Simulation summary

1. Cs2AuAs (Cmcm), biaxially strained by +1.5% in the (001) plane: PBEsol (remark: doubtful) direction-averaged optical dielectric constant 7.567, static refractive index n(0) averaged over directions 2.751